| compound | symmetry | method | remark | energy of mixing ΔE$_{mix}$ (reference states: SrPbHf$_{2}$O$_{6}$ and SrPbHf$_{2}$S$_{6}$, both in space group Imm2) [meV per atom] |
|---|---|---|---|---|
| SrPbHf$_{2}$S$_{4}$O$_{2}$ | Imm2, orthorhombic | MACE-MPA-0 (machine-learned potential) | doubtful: the cell and its end members may not have kept one structure | 20.54 |
| SrPbHf$_{2}$S$_{2}$O$_{4}$ | Cm, monoclinic | LDA | doubtful: it includes the strain energy of another functional's geometry | 37.29 |
| SrPbHf$_{2}$S$_{5}$O | Imm2, orthorhombic | LDA | doubtful: it includes the strain energy of another functional's geometry | 47.87 |